First-principles data

Mn(VO)2(PO4)2 (space group P2_1/c)
functional: r²SCAN+U
dE_g/dP: -24.5 meV/GPa
calculated volumetric deformation potential of the energy gap: 2.22 eV
calculated volume deformation potential of the minimum direct band gap: 2.30 eV
relative change in magnetic moment per unit volumetric strain, (dM/M)/(dV/V): 0.11
bulk modulus (K): 90.5 GPa

NbOF3 (space group P212121)
functional: r2SCAN meta-GGA
dE_g/dP: -23.7 meV/GPa
calculated volumetric deformation potential of the energy gap: 0.79 eV
calculated volume deformation potential of the minimum direct band gap: 0.93 eV
bulk modulus (K): 33.5 GPa

C4HN5 (space group P2_1/c)
functional: r²SCAN+rVV10
dE_g/dP: -125 meV/GPa
calculated volumetric deformation potential of the energy gap: 1.80 eV
calculated volume deformation potential of the minimum direct band gap: 1.80 eV
bulk modulus (K): 14.3 GPa

Cs3Cr2Cl9 (space group P6_3/mmc)
functional: r²SCAN+U+rVV10
dE_g/dP: -49.5 meV/GPa
calculated volumetric deformation potential of the energy gap: 0.80 eV
calculated volume deformation potential of the minimum direct band gap: 0.80 eV
relative change in magnetic moment per unit volumetric strain, (dM/M)/(dV/V): 0.04
bulk modulus (K): 16.2 GPa

CaIrSiO6 (space group P-31c)
functional: r2SCAN meta-GGA
dE_g/dP: -4.3 meV/GPa
calculated volumetric deformation potential of the energy gap: 0.51 eV
calculated volume deformation potential of the minimum direct band gap: -0.01 eV
relative change in magnetic moment per unit volumetric strain, (dM/M)/(dV/V): 0.06
bulk modulus (K): 118 GPa

NaC6O2Br4 (space group P21/c)
functional: r²SCAN+rVV10
dE_g/dP: -44.6 meV/GPa
calculated volumetric deformation potential of the energy gap: 0.72 eV
calculated volume deformation potential of the minimum direct band gap: 0.73 eV
relative change in magnetic moment per unit volumetric strain, (dM/M)/(dV/V): 0.95
bulk modulus (K): 16.1 GPa

KMnP (space group P4/nmm)
functional: r²SCAN+rVV10
dE_g/dP: -48.7 meV/GPa
calculated volumetric deformation potential of the energy gap: 1.64 eV
relative change in magnetic moment per unit volumetric strain, (dM/M)/(dV/V): 0.24
bulk modulus (K): 33.8 GPa

C12H8O2S (space group P2_1)
functional: r²SCAN+rVV10
dE_g/dP: -186 meV/GPa
calculated volumetric deformation potential of the energy gap: 1.89 eV
calculated volume deformation potential of the minimum direct band gap: 1.74 eV
bulk modulus (K): 10.2 GPa